Computed values

Within ωB97X-D3(BJ), the product complex (PC) for the ligand exchange BBr3(g) + Al(C2H5)3(g) → BBr2CH2CH3(g) + Al(C2H5)2Br(g) (multiplicity: singlet) is found to have an Al-Br internuclear distance for the bond formed in going from reactants to products of 2.45 Å and a MBO(Al–Br) for the bond formed during the reaction of 0.61.